Calculated properties

compound & space group & theory & theoretical band gap [eV] \\
\hline
VWIrPt & Pmmm, no. 47 & HSE06 & 0.00 \\
KICl & Cm, no. 8 & PBEsol & 1.90 \\